Formula	Case	Method	Formation energy [eV]
L21 AlPd₂Sc	neutral missing Pd atom (VPd), Pd-rich regime	DFT-LDA	1.60